Calculated properties

Mg6SbAsN2 (space group No. 123) by HSE06 -> calculated minimum direct band gap 1.89 eV, calculated electronic band gap E_g with SOC included 1.67 eV, energy above the lowest-energy combination of other phases 4 meV per atom
Cu2CdTiTe4 (space group P-42m) by r2SCAN -> ρ_calc 5.62 g/cm3, energy above the lowest-energy combination of other phases 3 meV per atom, cohesion energy 3.33 eV/atom
SnBaLi2S4 (space group No. 121) by HSE06 -> calculated minimum direct band gap 3.59 eV [experimental value: band gap 3.07 eV (tetragonal)]
CuKTe2 (space group No. 127) by r2SCAN, of the electrons alone, at long wavelengths -> birefringence Δn 2.325, refractive index n 3.530
CuPd2Mg (space group No. 225) by r2SCAN -> incompressibility 137 GPa
Mg4NF5 (space group No. 65) by r2SCAN+rVV10 -> volume 11 Å^3/atom
Ir2Te3 (space group No. 60) by r2SCAN -> volume 22 Å^3/atom
KAgBi2S4 (space group R-3m) by PBEsol, harmonic -> PBEsol average force constant of silver 33 N/m
K2PdSe2 (space group Immm) by optB86b-vdW -> volume 27 Å^3/atom
ZnI2·H2O (space group No. 4) by r2SCAN -> volume 26 Å^3/atom
NaK3B3N3 (space group No. 143), compare: mixture by RPBE -> volume calculated with the RPBE functional 37.84 Å^3/atom, E_form (GGA-RPBE) -0.652 eV/atom
Cu6Li19Cl17 (space group No. 65) by r2SCAN -> width of the energy window where the principal components of Re ε differ in sign 1.27 eV, CIELAB chroma C*_ab 26, lightness in CIE L*a*b* colour space 49, red–green coordinate a* 9, b* value 24, minimum plasma frequency over polarization directions 0.00 eV
MgSrSbAs (space group No. 129) by r2SCAN -> formation energy -1.0 eV/atom
CuCs5I4 (space group No. 83) by r2SCAN+rVV10 -> ρ_calc 4.52 g/cm3, energy above the lowest-energy combination of other phases 122 meV per atom, cohesion energy 2.70 eV/atom
Be2Ni4H (space group No. 123) by r2SCAN -> intrinsic resistivity at 300 K 7 micro-ohm cm
ordered Ba0.5Sr0.5Mg2 (space group No. 186) by r2SCAN -> ρ_calc 2.73 g/cm3, energy above the lowest-energy combination of other phases 4 meV per atom, cohesion energy 1.88 eV/atom, density of states at the Fermi level 0.77 per eV per atom
Sn2KCsAs2 (space group No. 6) by r2SCAN -> volume 35 Å^3/atom
Li3NaO (space group No. 160) by r2SCAN -> volume 16 Å^3/atom
Li2SiN2 (space group No. 122) by r2SCAN -> energy above the lowest-energy combination of other phases -51 meV per atom
antimony selenoiodide (SbSeI) (space group No. 62) by HSE06 -> calculated minimum direct band gap 1.98 eV
Si2N2IBr (space group Pc) by r2SCAN+rVV10 -> highest zone-centre vibrational wavenumber excluding the longitudinal-optical (LO) shift 966 cm⁻¹, position of the strongest Raman peak between 120 and 400 cm⁻¹ 146 cm⁻¹, Raman efficiency of the most intense line between 120 and 400 cm⁻¹ 432.0 10⁻⁹ per cm and steradian, differential Raman cross-section per unit volume summed over all non-LO lines between 120 and 400 cm⁻¹ 668.3 10⁻⁹ per cm and steradian, peak area of the strongest Raman mode in the 120–400 cm⁻¹ region normalized to the area of the entire spectrum 34 %
Nb3SeBr7 (space group No. 156) by r2SCAN+D4 -> volume 26 Å^3/atom
AuAg2CsS2 (space group No. 12) by r2SCAN+rVV10 -> formation energy -0.5 eV/atom
Ga5Na3S6 (space group No. 12) by r2SCAN -> volume 22 Å^3/atom